DFT results

clean Rh(111), surface Rh atom (bonded to 9 Rh, and to Cl and Ti of the adsorbate; 0.1 Å above the adsorbate-free surface's top heavy atom; one of 2 alike) beside the adsorbed product of the step TiCl3* → TiCl2* + Cl* (earlier: TiCl4 dissociates at its bond to Cl), areal coverage of 1.01 per square nanometer | r2SCAN+rVV10 (remark: the product may have lower forms) | shortest Rh-Rh bond distance 2.64 Å | upper end of the Rh–Rh bond-length range 2.74 Å | Rh–Cl bond length to the adsorbate 2.53 Å | Rh–Ti bond length to the adsorbate 2.97 Å